At the DFT (r2SCAN) level, GaS [Fm-3m] (on the lattice of GaSe) shows a mean nearest-neighbor separation of 2.737 angstrom and a ⟨d<sub>NN</sub>⟩ (S site, 6-fold coordination) of 2.737 angstrom. According to hybrid DFT (HSE06), SbIn<sub>3</sub>S<sub>4</sub>Te<sub>2</sub> [Cm] ([001] axis strained uniaxially by -0.8%) has a calculated direct gap E<sub>g</sub>,dir of 2.316 eV. At the DFT (r2SCAN) level, LaAlB<sub>2</sub>O<sub>6</sub> [R-3] shows a cell volume per atom of 10.5 Å³/atom. At the SevenNet-0 (machine-learned potential) level, Pt<sub>12</sub>CuNi<sub>2</sub> [I4/m] shows a bulk modulus B<sub>0</sub> of 215 GPa. According to DFT (PBEsol), ZrMo<sub>5</sub> [Cmmm] has a D(E) averaged from about 0.2 eV below to about 0.2 eV above E<sub>F</sub> of 0.493 states/eV per atom, a modulus of rigidity (Hill average) of 100.5 GPa, a VRH Young's modulus of 264.4 GPa, a Poisson's ratio ν<sub>H</sub> in the Hill approximation of 0.315, a longitudinal wave velocity of the polycrystalline aggregate of 6.153 km/s and a speed of sound (shear waves, polycrystal) of 3.198 km/s. At the DFT (r2SCAN) level, stannite Cu<sub>2</sub>CdSiTe<sub>4</sub> (+2.4% (110) biaxial strain, out-of-plane dimension fixed) (remark: doubtful) shows an electron effective mass of 0.08 mₑ. According to DFT-LDA, carbon bisulfide [P4<sub>2</sub>/mnm] (pressure: 4 GPa) has a lowest Γ-point phonon frequency excluding acoustic modes (imaginary reported as negative) of 91.46 cm^-1. According to DFT (PBEsol), Cu<sub>3</sub>Co<sub>4</sub>Si [I4/mmm] has a magnetization M of 0.40 μB per atom. At the r²SCAN+SOC level, Sc<sub>5</sub>RuPd<sub>4</sub> [P4/mmm] shows a calculated band-gap energy of 0.00 eV. At the DFT (PBEsol) level, Ag3Ru4 [R-3m] (+1% biaxial strain in the (0001) plane) shows a D(E) averaged from about 0.2 eV below to about 0.2 eV above E<sub>F</sub> of 0.986 states/eV per atom, a ΔE vs. the undeformed cell of 4.049 meV per atom and an average in-plane stress (tensile positive) of 4.533 GPa. According to RPA@r²SCAN, Mo2RhCo [P4/mmm] has a ΔH<sub>f</sub> of -0.02 eV/atom. According to hybrid DFT (HSE06), K4Mg4As2BiSb [I4mm] has a calculated band-gap energy of 1.45 eV. At the DFT (r2SCAN) level, Rb<sub>2</sub>ZnPo<sub>2</sub> [Ibam] shows a harmonic mean of the directional hole effective masses of 0.742 mₑ. According to DFT (PBEsol), Li2AlH5 [P4/mmm] has a ΔH<sub>f</sub> of -0.11 eV/atom. According to DFT (PBEsol), CsNa<sub>2</sub>P [R-3m] (keeping the CsNa<sub>2</sub>As lattice) has a mean nearest-neighbor separation of 3.110 angstrom and a ⟨d<sub>NN</sub>⟩ (P site, 6-fold coordination) of 2.958 angstrom. At the SOGGA level, Ta<sub>11</sub>Cr [Cmmm] shows a D(E) averaged from about 0.4 eV below to about 0.4 eV above E<sub>F</sub> of 1.266 states/eV per atom. At the DFT (r2SCAN) level, cobalt digermanide [I4/mmm] shows a bulk modulus B<sub>0</sub> of 132 GPa. According to DFT-LDA, Ag2PdO2 [Immm] (+2% biaxial strain in the (010) plane, other dimensions held) (remark: without LO-TO splitting) has a maximum zone-center phonon frequency (no LO-TO splitting) of 478 cm^-1. According to DFT (r2SCAN), In<sub>2</sub>Al<sub>2</sub>PAs<sub>3</sub> [Cmm2] (ε<sub>biax</sub> = +3% in the (001) plane) has a cell volume per atom of 25.5 Å³/atom. At the DFT (PBEsol) level, KLaSn<sub>2</sub>O<sub>6</sub> [I-42m] (ε<sub>biax</sub> = -1% in the (001) plane) shows a ΔE vs. the undeformed cell of 2.525 meV per atom and an average in-plane stress (tensile positive) of -2.820 GPa. According to BEEF-vdW, HfPt<sub>2</sub>Al [Fm-3m] has a ΔH<sub>f</sub> of -0.99 eV/atom. According to DFT (PBEsol), LiMnAs [P4/nmm] (ε<sub>biax</sub> = -1% in the (100) plane) has a magnetization M of 0.00 μB per atom. According to PBEsol+DMFT, NiVO<sub>4</sub> [C2/m] ([010] axis strained uniaxially by +1.5%) has a largest lasting magnetic moment of any d shell in the paramagnetic regime of 0.834 Bohr magnetons, a largest instantaneous d-electron local moment of 1.448 Bohr magnetons and a QP mass enhancement of 2.846. According to hybrid DFT (HSE06), ZnLa<sub>2</sub>MnO<sub>6</sub> [R-3] has a cell volume per atom of 11.8 Å³/atom. At the DFT-LDA level, WRuCoAl [Pmmm] shows a lowest Γ-point phonon frequency excluding acoustic modes (imaginary reported as negative) of 93.58 cm^-1. According to r²SCAN+D3(BJ), Sn<sub>3</sub>S<sub>2</sub>Se<sub>2</sub>Te<sub>2</sub> [P3m1] (ordered, space group P3m1, 33% unlike pairs) has a D(E) averaged from about 0.4 eV below to about 0.4 eV above E<sub>F</sub> of 0.232 states/eV per atom. At the hybrid DFT (HSE06) level, MoWC<sub>2</sub> [P-6m2] (keeping the NbMoC<sub>2</sub> lattice) shows a stiffness matrix element C33 of 892.8 GPa, a stiffness matrix element C44 of 273.4 GPa, a Poisson's ratio ν<sub>H</sub> in the Hill approximation of 0.192, a longitudinal wave velocity of the polycrystalline aggregate of 7.556 km/s, a speed of sound (shear waves, polycrystal) of 4.663 km/s and a θ<sub>D</sub>^el of 694.7 K. At the DFT (r2SCAN) level, InZrN2 [P4/mmm] shows a stiffness matrix element C13 of 131.4 GPa, a stiffness matrix element C33 of 307.3 GPa, a stiffness matrix element C44 of 53.83 GPa, a Poisson's ratio ν<sub>H</sub> in the Hill approximation of 0.314, a longitudinal wave velocity of the polycrystalline aggregate of 6.371 km/s and a speed of sound (shear waves, polycrystal) of 3.316 km/s. At the DFT (PBEsol) level, LaYO3 [R-3] (+0.75% biaxial strain in the (11-20) plane) shows a cell volume per atom of 15.8 Å³/atom. According to DFT-LDA, dicopper telluride [C2/m] has a D(E) averaged from about 0.2 eV below to about 0.2 eV above E<sub>F</sub> of 0.227 states/eV per atom. According to DFT (r2SCAN), a sheet of zinc indium selenide (remark: doubtful: the smearing may have much effect on the result) has an average in-plane Young's modulus of the sheet of 84.43 N/m. According to SCAN, cubic perovskite BaNbO<sub>3</sub> (pressure: 3 GPa) has a calculated band-gap energy of 0.00 eV.